crystal & symmetry & case & functional & mean transverse strain ε$_{trans}$ [%] \\
\hline
rhombohedral InSbSeTe$_{2}$ & R3m & -0.75% uniaxial strain along [1-100] & PBE+D3(BJ) & 0.274 \\
rhombohedral SnMg$_{2}$SiO$_{6}$ & R3 & +2.4% uniaxial strain along [0001] & PBE & -0.321 \\
SnPd4Te5Se5 & P3m1 & -2.25% uniaxial strain along [1-100] & r2SCAN+rVV10 & 1.116 \\
hexagonal ordered W$_{0.125}$Mo$_{0.875}$N & P$\bar{6}$m2 & -0.5% uniaxial strain along [0001] & PBEsol & 0.124 \\
Sn3GeTe4 & R3m & -2.4% uniaxial strain along [11-20] & PBEsol & 0.811 \\
tetragonal Pt$_{6}$FeMn & P4/mmm & +0.5% uniaxial strain along [110] & r²SCAN & -0.153 \\
trigonal MgSiNSb & P3m1 & -1% uniaxial strain along [0001] & PBEsol & 0.135 \\
rhombohedral ordered Mg$_{0.5}$Zn$_{0.5}$Se & R3m & +1% uniaxial strain along [11-20] & PBEsol & -0.323 \\